cadmium mercury telluride (CdHgTe2) (P3m1), (11-20)-oriented surface, 4.6-Å-thick slab / PET-MAD-S 1.6 (machine-learned potential) / surface energy 0.2 J/m²
(010) In2AlAsSb2 surface (Imm2), 19.8-Å-thick slab / r2SCAN+D3(BJ) (remark: doubtful: it includes the strain energy of another functional's geometry) / surface energy 0.6 J/m²
(11-20) intermetallic Li3InGa surface (R3m), 11.5-Å-thick slab / RPBE / surface energy 0.6 J/m²
(11-20) WC-type niobium nitride surface, 7.3-Å-thick slab / PBE (remark: doubtful: it includes the strain energy of another functional's geometry) / surface energy 2.9 J/m²
(100) intermetallic PtCuAl4 surface (I422), 12.2-Å-thick slab / PBEsol / surface energy 1.6 J/m²
(001) β-manganese monoboride surface, 4.1-Å-thick slab / SevenNet-0 (machine-learned potential) / surface energy 2.5 J/m²
(010) GeSc2SeTe3 surface (Imm2), 5.9-Å-thick slab / PET-OMAD-S (machine-learned potential) / surface energy 0.3 J/m²
wurtzite GaN (P63mc), (10-10) surface, 11.0 Å film / SevenNet-l3i5 (machine-learned potential) / surface energy 1.5 J/m²